DFT results

formula	system	functional	remark	result
amorphous Si3N4 with 4.3 NH2 and 4.3 NH per nm²	reaction [C5H7O2]* + Hf(NO3)4 → NO3* + [C5H7O2]Hf(NO3)3 at a full inhibitor layer of acetylacetone (enol) (bound by Hacac + NH2* → C5H7O2* + NH3; 3.4 per nm²), 1.16 nm² cell	ωB97M-V//r2SCAN+rVV10	not checked against measurements; a higher saddle may lie on the way; from a constrained structure, not a true saddle; its edge-sharing tetrahedra may be unusually reactive; one patch of a glass that a learned potential made; the slab has a lower form	TS energy relative to separated reactants 2.71 eV; barrier height measured from the adsorbed state 4.32 eV
gas-phase reaction La(acnac)3 → La(acnac)2 + acnac	acnac: 4-methylamino-3-penten-2-onato	a collision-limit estimate on PBE0-D3(BJ)	not checked against measurements; the functionals disagree widely	upper bound on log10(k∞/s⁻¹) at 200 °C -28.0; upper bound on log10(k∞/s⁻¹) at 300 °C -19.5; upper bound on log10(k∞/s⁻¹) at 400 °C -13.5
reaction IrCp(CO)2* + O* → Ir(CO)2* + cyclo[CH(O)CHCHCHCH]* on Ir(111)	-	rev-vdW-DF2	this method missed its lab check; the saddle is only one stage's, and another may be higher; DFT didn't follow the whole path	energy barrier measured from the isolated adsorbed reactants 1.47 eV
hydroxylated (-111) surface of monoclinic HfO2 with 2.3 terminal and 2.3 bridging OH groups per nm²	surface Hf atom (bonded to 6 O, and to O of the adsorbate; 1.6 Å below the adsorbate-free surface's top heavy atom; one of 2 alike) beside intact adsorbed RuO4, coverage 0.76 per nm²	r2SCAN ΔSCF on r2SCAN+rVV10 geometries	its lab check passed, but had no case like this; its calibration, in a metal, may not carry over; less sure for a transition metal in a compound	EB(Hf 4f7/2) (adsorbate-free surface E_vac = 0, calibrated to one experimental line) 21.30 eV
electron-induced ion-pair dissociation of gaseous MoCl5(NH2) into NH2⁺ and MoCl5⁻	-	B2GP-PLYP-D3(BJ)//ωB97X-D3(BJ)	not checked against measurements	thermodynamic threshold energy at 0 K 8.84 eV
Al(CH2CHCH2)Cl2 on the Al/Rh-terminated (110) surface of RhAl	-	rev-vdW-DF2	this method missed its lab check	adsorption energy, with more negative values meaning stronger binding -2.56 eV; ΔEf [Al(s), CH4(g), HCl(g), H2(g) reference] -1.31 eV
O-site vacancy in amorphous quaternary In–Ga–Zn–O, In:Ga:Zn = 1:2:1	mean over O sites bonded to 1 In + 2 Ga + 1 Zn	r2SCAN	a learned potential made the glass; not checked against measurements	relative site energy versus the average O site (q = +2) -0.31 eV
amorphous Ga2O3	Ga atom (neighbours O at 1.88, 1.90 and 1.92 Å; H at 1.71 Å; nearest metal Ga at 3.10 Å; 1.71 Å from the defect) at an O vacancy holding one H (charge 0; as H on metal; the missing O was bonded to 3 Ga; nearest metals Ga at 1.8 Å, Ga at 1.8 Å, Ga at 1.9 Å, Ga at 3.1 Å and Ga at 3.7 Å)	r2SCAN	not checked against measurements; a learned potential made the glass; this method's Ga and In couplings were 30 to 70% too small in two measured radicals; the isotropic part lacks core polarization; this form is never the stable one in HSE06	A_iso(⁶⁹Ga) 246 MHz; smallest-magnitude principal value of the ⁶⁹Ga hyperfine tensor 225 MHz; ⁶⁹Ga hyperfine coupling Ayy (intermediate-magnitude principal value) 229 MHz; ⁶⁹Ga hyperfine coupling Azz (largest-magnitude principal value) 284 MHz
one excess Ru atom in hydrogenated a-SiCN at 39 at.% H	charge -1, Fermi level at mid-gap, mean over cells' lowest sites	DD-PBE0 on r2SCAN geometries	not checked against measurements; the glass is a bond-switching model	solution energy relative to an isolated Ru atom -2.33 eV
amorphous In-Zn-O with In:Zn = 1:2	O atom (bonded to 2 In and 2 Zn; 2.86 Å from the defect) at an O vacancy holding two H (charge +2; as one H on metal and a hydroxyl; the missing O was bonded to 2 In and 2 Zn; nearest metals Zn at 2.0 Å, In at 2.1 Å, In at 2.6 Å, Zn at 3.0 Å and Zn at 3.0 Å)	r2SCAN	not checked against measurements; a learned potential made the glass; without the cell's charged background, about 0.2 eV higher per unit of positive charge; with the core hole its sign may differ	initial-state O 1s binding energy relative to the average for oxygen in the defect-free film 0.24 eV; initial-state O 1s core-level binding energy shift relative to the same atom in the defect-free structure 0.13 eV
Co at the (221)[1-10] Σ9 STGB of fcc Cu	substituting for Cu, 2.61 solute atoms per nm²	LDA + Landauer transport	the same calculation in r2SCAN missed its lab check on pure metals' clean boundaries; the solute hardly binds there; the solute's site lies off the boundary plane; the functionals differ widely on the added resistance; what a magnetic solute adds depends strongly on the functional; may not be converged	spin-up channel area-specific resistance 0.617 fΩ m²; spin-down specific resistance 1.32 fΩ m²
H-precovered InN(0001), reaction site excepted	reaction H2(g) + CH3* → H* + CH4(g) (exchange with a surface group; the molecule's H atom bonds to the surface group's C atom, and the rest of the molecule stays on the surface) at a surface In atom, H on three top atoms in four, a neighbouring In bears H, 1.30 nm² cell	r2SCAN+rVV10	-	zero-point energy correction to the activation energy from the adsorbed state 0.01 eV; ZPE correction to the transition state energy, referenced to the separated reactants 0.08 eV; zero-point energy correction to the adsorption energy before reaction 0.07 eV; ZPE(separated products) − ZPE(separated reactants) 0.14 eV